{"formula": "Ga(111) [Cmce]/ZnTe(110) [F-43m]", "xc": "r2SCAN+rVV10", "shortest nearest-neighbour distance across the interface [Å]": 2.48, "dipole-induced potential shift at the interface [eV]": -0.352}
{"formula": "Fm-3m Au(111) on P42/mnm FeGa3(111)", "xc": "r2SCAN+rVV10", "shortest nearest-neighbour distance across the interface [Å]": 2.45, "dipole-induced potential shift at the interface [eV]": 0.892}
{"formula": "P4/mbm Hf3Si2(100) on P42/mnm MgF2(110)", "xc": "r2SCAN+rVV10", "shortest nearest-neighbour distance across the interface [Å]": 2.18, "dipole-induced potential shift at the interface [eV]": -0.254}
{"formula": "P4/mmm FePt(100) on F-43m GaP(110)", "xc": "r2SCAN+rVV10", "shortest nearest-neighbour distance across the interface [Å]": 2.26, "dipole-induced potential shift at the interface [eV]": -0.150}
{"formula": "W(100) [Pm-3n]/Zr3GeO8(001) [I-42m]", "xc": "r2SCAN+rVV10", "shortest nearest-neighbour distance across the interface [Å]": 2.08, "dipole-induced potential shift at the interface [eV]": 1.03}
{"formula": "NiAl(110) [Pm-3m]/MgPdF6(21-3-2) [R-3]", "xc": "r2SCAN+rVV10", "shortest nearest-neighbour distance across the interface [Å]": 1.73, "dipole-induced potential shift at the interface [eV]": -3.12}
{"formula": "Pb(110) [Fm-3m]/CaPtF6(11-20) [R-3], coincidence cell 2", "xc": "r2SCAN+rVV10", "shortest nearest-neighbour distance across the interface [Å]": 2.21, "dipole-induced potential shift at the interface [eV]": -2.85}
{"formula": "GaN(10-10) [P6_3mc]/SiC(111)B [F-43m]", "xc": "r2SCAN+rVV10", "shortest nearest-neighbour distance across the interface [Å]": 1.61}
{"formula": "WC(10-10) [P-6m2]/SrZn2P2(0001) [P-3m1], coincidence cell 2", "xc": "r2SCAN+rVV10", "shortest nearest-neighbour distance across the interface [Å]": 1.85, "dipole-induced potential shift at the interface [eV]": 0.606}
{"formula": "C(110) [Fd-3m]/BaO2(110) [I4/mmm], coincidence cell 4", "xc": "r2SCAN+rVV10", "shortest nearest-neighbour distance across the interface [Å]": 3.10}
{"formula": "Fm-3m Pd(111) on P-3m1 La2O2S(0001), fit 2", "xc": "r2SCAN+rVV10", "shortest nearest-neighbour distance across the interface [Å]": 2.14, "dipole-induced potential shift at the interface [eV]": 1.69}
{"formula": "Pt(100) [Fm-3m]/HfO2(10-1) [P2_1/c]", "xc": "r2SCAN+rVV10", "shortest nearest-neighbour distance across the interface [Å]": 1.97, "dipole-induced potential shift at the interface [eV]": 0.860}
{"formula": "Mo2N(001) [I4_1/amd]/ZnGa2O4(100) [Fd-3m]", "xc": "r2SCAN+rVV10", "shortest nearest-neighbour distance across the interface [Å]": 1.92, "dipole-induced potential shift at the interface [eV]": -1.78}
{"formula": "Fm-3m HfB12(110) on C2221 Y3TaO7(100), fit 2", "xc": "r2SCAN+rVV10", "shortest nearest-neighbour distance across the interface [Å]": 1.39, "dipole-induced potential shift at the interface [eV]": 3.07}
{"formula": "Pt2Si(112) [I4/mmm]/SiGe(110) [F-43m], coincidence cell 2", "xc": "r2SCAN+rVV10", "shortest nearest-neighbour distance across the interface [Å]": 2.39, "dipole-induced potential shift at the interface [eV]": 0.434}
{"formula": "YSi2(101) [I4_1/amd]/HfZrO4(110) [P-1] [baddeleyite (110)]", "xc": "r2SCAN+rVV10", "shortest nearest-neighbour distance across the interface [Å]": 2.17, "dipole-induced potential shift at the interface [eV]": 0.101}